DFT results

| Formula | Space group | Method | Electron band mass [m₀] |
|---|---|---|---|
| ordered AlSb0.5P0.5 | P-4m2 | r2SCAN+rVV10 | 0.28 |
| LiRbTe3Zr | P21/m | r2SCAN+rVV10 | 0.79 |
| Al5CuS8 thiospinel | - | r2SCAN meta-GGA | 0.54 |
| Cs2FeO5Rb4Zn | Cm | r2SCAN+U | 0.46 |
| Cs2F10OSb2 | P2/c | r2SCAN meta-GGA | 0.91 |
| C2H10MgN8O4 | P21/c | r2SCAN+rVV10 | 6.70 |
| ILuO4Sb2 | P4/mmm | r2SCAN meta-GGA | 0.22 |
| Dy2Te5O13 | P-1 | r2SCAN+rVV10 | 1.30 |
| Cl6CsMgSb | P312 | r2SCAN+rVV10 | 2.10 |
| KH2PO4 | Fdd2 | r2SCAN meta-GGA | 0.52 |
| Rb3GeF7 | R-3m | r2SCAN meta-GGA | 0.58 |
| C11H11ClN4O2 | Cc | r2SCAN+rVV10 | 2.70 |
| LiCaUN3 | P21/m | r2SCAN meta-GGA | 16.00 |
| tetragonal O4Pb3 | - | r2SCAN meta-GGA | 0.42 |
| Li5MnN4 | Pmmn | r2SCAN meta-GGA | 1.80 |
| CsHgSmTe3 | Cmcm | r2SCAN+rVV10 | 0.33 |
| Al(OH)2Cl·2H2O | C2/c | r2SCAN+rVV10 | 0.49 |
| CaMg2NpO6 | R3 | r2SCAN meta-GGA | 32.00 |
| AgS4ScSn | Imma | r2SCAN meta-GGA | 0.24 |
| AgAlAs2K2 | Ibam | r2SCAN+rVV10 | 0.17 |
| I6K2Te | P21/c | r2SCAN+rVV10 | 0.75 |
| BaSn3Te4 | Cmmm | r2SCAN+rVV10 | 0.16 |
| Br4ILiSn2 | C2/m | r2SCAN+rVV10 | 0.57 |
| ZnB2O4 | C2/c | r2SCAN meta-GGA | 0.57 |
| C24H24CoN6O4 | P-1 | r2SCAN+rVV10 | 20.00 |
| C6H15AgF6N3P | P-1 | r2SCAN+rVV10 | 1.70 |
| AgCl6NaPb2 | R3 | r2SCAN+rVV10 | 1.80 |
| AgGa5Te8 | P-42m | r2SCAN+rVV10 | 0.25 |
| Br8Cd3Sn | R-3m | r2SCAN+rVV10 | 0.35 |
| (NH4)2Fe3(P2O7)2·2H2O | P21/c | r2SCAN+U+rVV10 | 45.00 |
| Ca2SnO2S2 | C2/m | r2SCAN meta-GGA | 1.50 |
| Ni5HfO4(BO3)2 | Pnma | r2SCAN+U | 8.30 |